Computed values

cubic diamond (carbon), Al interstitial defect (Al_i), at the global minimum of its migration energy profile; r2SCAN (remark: this method missed its lab check); relaxation volume for q = +3, E_F at the VBM: 14.7 Å³; relaxation volume at charge +3, Fermi level at the bottom of the conduction band: 17.2 Å³
gaseous Fe(PF3)⁻, quartet, anion of: (trifluorophosphine)iron; PBE0-D3(BJ)//ωB97X-D3(BJ) (remark: the doublet is spin-contaminated, so the true gap may differ much); E_elec(S = 1/2) − E_elec(S = 3/2): 0.43 eV
dissociation of adsorbed cyclo[CH2CH2CHCHCH] into adsorbed CpH and H on the Al/Rh-terminated RhAl(110) surface; rev-vdW-DF2; carbon-hydrogen distance in the activated complex (bond being broken): 1.56 angstrom; rigid-slab imaginary frequency at the first-order saddle point, given as a positive number: 586 cm⁻¹; Q_ads^TS (Bader, net): -0.18 e; ZPE difference between transition state and initial state: -0.17 eV
zircon-type hafnium orthosilicate, Ti substitutional on Hf (Ti_Hf); r²SCAN with HSE06 band edges (remark: this method missed its lab check on levels); zero-phonon line (ZPL) for hole capture at q = -1: 4.17 eV; lattice relaxation energy for hole capture by the -1 charge state: 0.85 eV; mean phonon energy ħω for hole capture at q = -1: 88 meV; lower bound on the Huang–Rhys factor S for hole capture in charge state -1: 9.7; classical barrier height E_b for nonradiative h⁺ capture at q = -1: 3.23 eV; full width at half maximum of the emission band at 300 K for hole capture at charge -1: 0.67 eV